compound; symmetry; functional; result
GaMo4Se8; R3m; r2SCAN shifted to the HSE06 gap; "computed energy difference ΔE (absorption onset minus band gap) 0.10 eV; direct-transition absorption onset at α = 10 × 10⁴ cm⁻¹ 1.96 eV; direct absorption coefficient at 589 nm 4.2 per μm; ideal solar conversion efficiency of a 0.5 micron thick PV cell without phonon-assisted absorption 21.6 %"
BiNiUO6; P-3; r2SCAN+U shifted to the HSE06 gap; "computed energy difference ΔE (absorption onset minus band gap) 0.39 eV; direct-transition absorption onset at α = 10 × 10⁴ cm⁻¹ 1.79 eV; ideal solar conversion efficiency of a 0.5 micron thick PV cell without phonon-assisted absorption 20.3 %"
CeCuSe2; P2_1/c; r2SCAN shifted to the HSE06 gap; "computed energy difference ΔE (absorption onset minus band gap) 0.04 eV; direct-transition absorption onset at α = 10 × 10⁴ cm⁻¹ 2.61 eV; direct absorption coefficient at 589 nm 3.9 per μm; ideal solar conversion efficiency of a 0.5 micron thick PV cell without phonon-assisted absorption 26.9 %"
C10H8B2N4F4; C2/m; r2SCAN+rVV10 shifted to the HSE06 gap; "computed energy difference ΔE (absorption onset minus band gap) 0.00 eV; direct-transition absorption onset at α = 10 × 10⁴ cm⁻¹ 2.34 eV; direct absorption coefficient at 589 nm 0.00 per μm; ideal solar conversion efficiency of a 0.5 micron thick PV cell without phonon-assisted absorption 17.8 %"